Calculated properties

1. CsAgZnS2 (Cmme): r2SCAN+rVV10 MFP below which phonons contribute 50% of κ_lat at 300 K (r²SCAN, BTE) 6.6 nm, κL (avg., isotopically pure, 300 K, r2SCAN-BTE) 1.34 W/mK, four-phonon scattering rate of heat-carrying phonons normalized to their total rate at 300 K (Boltzmann equation, r2SCAN functional) 19 %, LTC in the direction of easiest heat flow at 300 K from the phonon Boltzmann equation at the r2SCAN level 1.99 W/mK
2. Ba3SrB8S16 (P422): r²SCAN MFP below which phonons contribute 50% of κ_lat at 300 K (r²SCAN, BTE) 18.8 nm, κL (avg., isotopically pure, 300 K, r2SCAN-BTE) 7.69 W/mK, four-phonon scattering rate of heat-carrying phonons normalized to their total rate at 300 K (Boltzmann equation, r2SCAN functional) 5 %
3. GaZrS3 (P-3m1): r2SCAN+rVV10 MFP below which phonons contribute 50% of κ_lat at 300 K (r²SCAN, BTE) 77.7 nm, κL (avg., isotopically pure, 300 K, r2SCAN-BTE) 13.99 W/mK, four-phonon scattering rate of heat-carrying phonons normalized to their total rate at 300 K (Boltzmann equation, r2SCAN functional) 9 %, lattice thermal conductivity along the most conductive direction at 300 K (dispersion-corrected r2SCAN) 19.1 W/mK
4. Ca3Co(CN)3 (P63/m), temperature: 300: r²SCAN MFP below which phonons contribute 50% of κ_lat at 300 K (r²SCAN, BTE) 9.8 nm
5. 2H-CuAlO2 (P63/mmc), temperature: 300: r²SCAN MFP below which phonons contribute 50% of κ_lat at 300 K (r²SCAN, BTE) 79.5 nm
6. BaHo2S4 (Pnma): r2SCAN+rVV10 MFP below which phonons contribute 50% of κ_lat at 300 K (r²SCAN, BTE) 42.8 nm, κL (avg., isotopically pure, 300 K, r2SCAN-BTE) 3.69 W/mK, four-phonon scattering rate of heat-carrying phonons normalized to their total rate at 300 K (Boltzmann equation, r2SCAN functional) 4 %, LTC in the direction of easiest heat flow at 300 K from the phonon Boltzmann equation at the r2SCAN level 5.55 W/mK
7. dysprosium chloride (Cmcm): r2SCAN+rVV10 MFP below which phonons contribute 50% of κ_lat at 300 K (r²SCAN, BTE) 25.0 nm, κL (avg., isotopically pure, 300 K, r2SCAN-BTE) 3.21 W/mK, four-phonon scattering rate of heat-carrying phonons normalized to their total rate at 300 K (Boltzmann equation, r2SCAN functional) 6 %, lattice thermal conductivity along the most conductive direction at 300 K (dispersion-corrected r2SCAN) 5.3 W/mK
8. Zn2Pt3O8 (C2/m), temperature: 300: r²SCAN MFP below which phonons contribute 50% of κ_lat at 300 K (r²SCAN, BTE) 193.6 nm
9. ZnPbP14 (Pnma): r²SCAN MFP below which phonons contribute 50% of κ_lat at 300 K (r²SCAN, BTE) 19.2 nm, four-phonon scattering rate of heat-carrying phonons normalized to their total rate at 300 K (Boltzmann equation, r2SCAN functional) 7 %
10. α-strontium uranate, temperature: 300: r²SCAN MFP below which phonons contribute 50% of κ_lat at 300 K (r²SCAN, BTE) 20.9 nm
11. BaIn2P2 (P63/mmc), temperature: 300: r²SCAN MFP below which phonons contribute 50% of κ_lat at 300 K (r²SCAN, BTE) 51.0 nm
12. Pd2O3F2 (C2/m), temperature: 300: r²SCAN MFP below which phonons contribute 50% of κ_lat at 300 K (r²SCAN, BTE) 55.7 nm
13. antiperovskite Sr3SbN: r2SCAN+rVV10 MFP below which phonons contribute 50% of κ_lat at 300 K (r²SCAN, BTE) 4.7 nm, κL (avg., isotopically pure, 300 K, r2SCAN-BTE) 2.76 W/mK, four-phonon scattering rate of heat-carrying phonons normalized to their total rate at 300 K (Boltzmann equation, r2SCAN functional) 15 %, LTC in the direction of easiest heat flow at 300 K from the phonon Boltzmann equation at the r2SCAN level 2.75 W/mK
14. BaLuCuS3 (Cmcm), temperature: 300: r2SCAN+rVV10 MFP below which phonons contribute 50% of κ_lat at 300 K (r²SCAN, BTE) 23.6 nm
15. TmPtOS2Cl (P-3m1): r2SCAN+rVV10 MFP below which phonons contribute 50% of κ_lat at 300 K (r²SCAN, BTE) 159.8 nm, κL (avg., isotopically pure, 300 K, r2SCAN-BTE) 42.86 W/mK, four-phonon scattering rate of heat-carrying phonons normalized to their total rate at 300 K (Boltzmann equation, r2SCAN functional) 5 %